Calculated properties

O2 on O-precovered Rh(111) (θ_O = 3/8 ML, O away from the pair); BEEF-vdW (VASP, free layers: 2, k points: 12, layers: 4); activation barrier for dissociation of O2 0.00 eV; dissociative ΔE_ads of O2 -1.96 eV; work function of the surface before the arrival of O2 6.29 eV
O2 interacting with the V(110) slab carrying 1/2 ML of chemisorbed oxygen; BEEF-vdW (VASP, free layers: 2, k points: 12, layers: 4); activation barrier for dissociation of O2 0.00 eV; dissociative ΔE_ads of O2 -7.80 eV; work function of the surface before the arrival of O2 5.57 eV
O2 on Ir(111), with oxygen at 3/4 ML; the mean of r2SCAN and BEEF-vdW; activation barrier for dissociation of O2 1.04 eV; dissociative ΔE_ads of O2 -0.25 eV; work function of the surface before the arrival of O2 6.45 eV
O2 on the clean (111) surface of platinum; BEEF-vdW (VASP, free layers: 2, k points: 12, layers: 4); activation barrier for dissociation of O2 0.04 eV; dissociative ΔE_ads of O2 -1.71 eV; work function of the surface before the arrival of O2 5.86 eV
O2 on O-precovered Nb(110) (θ_O = 3/8 ML, O away from the pair); the mean of r2SCAN and BEEF-vdW; activation barrier for dissociation of O2 0.00 eV; dissociative ΔE_ads of O2 -9.35 eV; work function of the surface before the arrival of O2 4.69 eV
O2 on a clean Mo monolayer on W(110); BEEF-vdW (VASP, free layers: 3, k points: 12, layers: 6, spin orbit: False); activation barrier for dissociation of O2 0.00 eV; dissociative ΔE_ads of O2 -7.91 eV; work function of the surface before the arrival of O2 4.68 eV
O2 on 1 ML Rh/Pt(111) at an oxygen coverage of 3/4 ML; BEEF-vdW (Quantum ESPRESSO); activation barrier for dissociation of O2 0.61 eV; dissociative ΔE_ads of O2 -2.41 eV; work function of the surface before the arrival of O2 6.80 eV
O2 on Ru(0001), with oxygen at 1/4 ML; HSE06 (VASP); activation barrier for dissociation of O2 0.00 eV; dissociative ΔE_ads of O2 -3.62 eV; work function of the surface before the arrival of O2 5.18 eV
O2 interacting with the Zr(0001) slab carrying 1/2 ML of chemisorbed oxygen; BEEF-vdW (VASP); activation barrier for dissociation of O2 0.00 eV; dissociative ΔE_ads of O2 -10.46 eV; work function of the surface before the arrival of O2 4.38 eV
O2 on a monolayer of Pd on Au(111), with oxygen at 1/4 ML; BEEF-vdW (Quantum ESPRESSO, free layers: 2, k points: 12, layers: 4); activation barrier for dissociation of O2 0.69 eV; dissociative ΔE_ads of O2 -1.34 eV; work function of the surface before the arrival of O2 5.88 eV
O2 on O-precovered Ti(0001) (θ_O = 3/8 ML, O away from the pair); the mean of r2SCAN and BEEF-vdW; activation barrier for dissociation of O2 0.00 eV; dissociative ΔE_ads of O2 -11.15 eV; work function of the surface before the arrival of O2 4.47 eV
O2 on 1 ML Rh/Ir(111) at an oxygen coverage of 3/4 ML; BEEF-vdW (VASP, free layers: 2, k points: 12, layers: 4); activation barrier for dissociation of O2 1.2 eV; dissociative ΔE_ads of O2 -1.23 eV; work function of the surface before the arrival of O2 6.85 eV